DFT results

intermediate of the gas-phase ligand exchange NiCp2 + AlCl3 → NiCpCl + AlCpCl2, triplet, with both the old and the new bonds
functional: ωB97X-D3(BJ)
Al-C bond distance (bond that forms during the reaction): 2.04 angstrom
Al–C Mayer BO (bond made in the reaction): 0.91

α-cristobalite SiO2(101) with 4.9 single silanols per nm², reaction O-WF5* + Si2H6 → O-WHF4* + SiH2(SiH3)F (ligand swap with a co-reactant; following O-H* + WF6 → O-WF5* + HF; the grafted W is bonded to one O of the surface), 1.63 nm² cell
functional: rev-vdW-DF2//r2SCAN+rVV10
remark: not checked against measurements
pre-reaction adsorption energy, negative when bound: -0.32 eV
overall reaction energy, from separated reactants to separated products: 0.57 eV
reaction energy at the most stable site found, from separated reactants to separated products: 0.55 eV
ΔE_rxn from the separated reactants to the adsorbed products, prior to desorption: 0.19 eV
energy cost of desorbing the gaseous product from the surface: 0.38 eV

perovskite TbScO3, stress-free, space group Pnma, pseudocubic axes a ≤ b ≤ c, single domain at 0 K and fixed strain
functional: PBEsol
smallest eigenvalue of the static dielectric tensor: 22.3
middle principal value of the diagonalised static permittivity tensor: 25.9
largest principal static dielectric constant: 29.9

reaction cyclo[CH(CH(CH3)2)CH2CH2CH(CH3)CH2CH2]* → cyclo[C(CH(CH3)2)CH2CH2CH(CH3)CH2CH2]* + H* on Ru(10-11)
functional: harmonic transition-state theory on rev-vdW-DF2
remark: this method missed its lab check on barriers; a lower path, on which other bonds change too, may exist
log10 of the forward rate constant in s⁻¹ at 200 °C: 0.5
log10 of the forward rate constant in s⁻¹ at 300 °C: 2.6
log10 of the forward rate constant in s⁻¹ at 400 °C: 4.1
log10 of the reverse rate constant in s⁻¹ at 300 °C, per site at unit coverages: 2.2
log₁₀ of the surface reaction probability per collision from the gas phase at 300 °C: -3.1

gas-phase dissociation WO(OMe)2⁻ → WO(OMe) + OCH3⁻
functional: ωB97M-V//ωB97X-D3(BJ)
remark: not checked against measurements
dissociation energy at 0 K: 3.94 eV

hydroxylated monoclinic ZrO2(-111), with 4.5 bridging OH per nm², reaction O-H* + Ru(tmm)(CO)3 → O-Ru(CO)3(tmm·H)* (Ru(tmm)(CO)3 = tricarbonyl(trimethylenemethane)ruthenium) at a full inhibitor layer of (dimethylamino)trimethylsilane (bound by SiMe3(NMe2) + H* → SiC3H9* + C2H7N; 3.0 per nm²), less one molecule per cell,, 1.33 nm² cell
functional: r2SCAN+rVV10
Bader charge of the reacting O atom at the transition state: -1.17 e
Bader charge of the reacting H atom at the transition state: 0.42 e
Bader charge of the reacting Ru atom at the transition state: 1.09 e
Bader charge of the reacting C atom at the transition state: -0.24 e

free pair of neutral niobium and palladium atoms, lowest electronic state found, relative to the separate atoms
functional: scalar-relativistic PBE0
remark: not checked against measurements
pair potential V(r) at r = 2.2 Å: -2.043 eV

ReYB₄ in Pbam, orthorhombic, r2SCAN structure, axes c < a < b
functional: LAK
Sharvin conductance per unit area through the (111) plane: 0.262 ×10¹⁵ S/m²

Cl at the asymmetric 60° grain boundary (-9 3 4)/(-5 -1 20) in C11b MoSi2, lowest arrangement found, 3.32 solute atoms per nm²
functional: LAK + Landauer transport
remark: the same calculation in r2SCAN missed its lab check on pure metals' clean boundaries; the solute changed the boundary's structure; a lower structure may exist; sensitive to the cell, as the crystal has few channels; may not be converged
change in specific resistance relative to the clean grain boundary: 10.3 fΩ m²
RA product: 36.5 fΩ m²
⟨R⟩ for electrons impinging from the (9̄ 3 4) grain: 79.1 %
⟨R⟩ for electrons impinging from the (5̄ 1̄ 20) grain: 81.7 %
Landauer conductance per unit cross-sectional area: 0.02206 ×10¹⁵ S/m²

zinc-blende GaAs in F-43m, Sb on As's site, neutral, 1e20 defects/cm³
functional: HSE06 (partly with r2SCAN force constants) + T-matrix and Boltzmann transport
remark: the same calculation in r2SCAN missed its lab check
mean rate of pure mass-difference scattering of phonons by defects at 0.5 THz: 0.0048 ns⁻¹
mean rate of pure mass-difference scattering of phonons by defects at 1 THz: 0.098 ns⁻¹
mean rate of pure mass-difference scattering of phonons by defects at 1.5 THz: 0.86 ns⁻¹
mean rate of pure mass-difference scattering of phonons by defects at 2 THz: 7.4 ns⁻¹
mean rate of pure mass-difference scattering of phonons by defects at 3 THz: 5.5 ns⁻¹
mean rate of pure mass-difference scattering of phonons by defects at 4 THz: 2.5 ns⁻¹

parallel bilayer of WSi2N4 on MoSi2N4 sliding from AbBcBbA BcCaCcB to AbBcBbA CaAbAaC stacking, sites lettered from the bottom, anions in capitals, strained to a common lattice
functional: rev-vdW-DF2
remark: not checked against measurements
lattice constant a: 2.906 angstrom
change in the electrostatic potential step (top vacuum minus bottom vacuum): -275.2 mV
2D switchable OOP polarization (half the absolute change in dipole moment per area): 1.219 pC/m

Σ79 (11 1 6)[11-2] symmetric tilt grain boundary in bcc Mo
functional: PBEsol
remark: not checked against measurements
ideal work of separation: 4.67 J m-2